Computed values

Mg5Pd4Al4 (I4/m, #87) was studied in DFT (r2SCAN), where its wavelength of the reflectance dip equals 560 nm and its reflectance at the dip equals 66 %. Within DFT (r2SCAN), Sc5CoRu4 (P4/mmm, #123) is found to have a wavelength of the reflectance dip of 640 nm and a reflectance at the dip of 37 %. Within r²SCAN+rVV10, Cs2HgBr (Cmcm, #63) is found to have a wavelength of the reflectance dip of 500 nm and a reflectance at the dip of 5 %. SrMg2GaSi (I4mm, #107) was studied in DFT (r2SCAN), where its wavelength of the reflectance dip equals 400 nm and its reflectance at the dip equals 44 %. Within DFT (r2SCAN), Sr5Zn4Al (P4/mmm, #123) is found to have a wavelength of the reflectance dip of 700 nm and a reflectance at the dip of 58 %. Within DFT (r2SCAN), Y3Al4Si2 (P-62m, #189) is found to have a wavelength of the reflectance dip of 410 nm and a reflectance at the dip of 56 %. L12 trititanium aluminide was studied in DFT (r2SCAN), where its wavelength of the reflectance dip equals 440 nm and its reflectance at the dip equals 51 %. Within DFT (r2SCAN), TaFeNiAl (F-43m, #216) is found to have a wavelength of the reflectance dip of 530 nm and a reflectance at the dip of 45 %. Within DFT (r2SCAN), La4RuZn (C2/c, #15) is found to have a wavelength of the reflectance dip of 410 nm and a reflectance at the dip of 45 %. Within DFT (r2SCAN), ZrCuZn5 (P4/mmm) is found to have a wavelength of the reflectance dip of 640 nm and a reflectance at the dip of 41 %. Within DFT (r2SCAN), GdPd3 (Pm-3m, #221) is found to have a wavelength of the reflectance dip of 660 nm and a reflectance at the dip of 39 %. Within DFT (r2SCAN), La2MgCSb (P4/mmm, #123) is found to have a wavelength of the reflectance dip of 690 nm and a reflectance at the dip of 30 %.